monoclinic YScB2N4 (Cm)
functional: DFT-r2SCAN
mean distance from the B site to its first shell of neighbours: 2.028 Å